| formula | case | theory | remark | non-dissociative adsorption energy (negative if bound) [eV] |
|---|---|---|---|---|
| amorphous SiO2 film surface with an areal OH density of 4.1/nm² | Hf(NO3)4 adsorbed on a full inhibitor layer of (dimethylamino)trimethylsilane (bound by SiMe3(NMe2) + H* → SiC3H9* + C2H7N; 2.8 per nm²), 1.45 nm² surface unit cell | optB88-vdW//r2SCAN+rVV10 | not checked against measurements; one patch of a glass that a learned potential made; the slab has a lower form | -0.93 |
| bare Cu(111) surface | bis(ethylcyclopentadienyl)ruthenium adsorbed on a full inhibitor layer of 1-octanethiol (bound by OctSH → C8H17S* + ½ H2; 6.1 per nm²), 1.48 nm² surface unit cell | rev-vdW-DF2//r2SCAN+rVV10 | not checked against measurements | -0.43 |
| bare Ru(0001) surface | MoO2Cl2 adsorbed on a full inhibitor layer of ethanol (bound by EtOH → C2H5O* + ½ H2; 5.7 per nm²), less one molecule per cell,, 1.57 nm² surface unit cell | r2SCAN+rVV10 | not checked against measurements; it binds more strongly between the inhibitors; the adsorbed precursor is ionized, so this holds only at about one per cell | -0.69 |
| bare W(110) surface | tetrakis(dimethylamido)hafnium adsorbed on a full inhibitor layer of (diethylamino)trimethylsilane (bound by SiMe3(NEt2) → SiC7H18N* + ½ H2; 2.0 per nm²), 1.48 nm² surface unit cell | optB88-vdW//r2SCAN+rVV10 | not checked against measurements; its electronic state is in doubt | -1.03 |